{"compound": "TlCl3", "space_group": "P63/m", "method": "r²SCAN+rVV10", "formation energy [eV per atom]": -0.84, "expt.": "TlCl3 (C2/m): formation enthalpy -315.1 kJ/mol (298.15 K)"}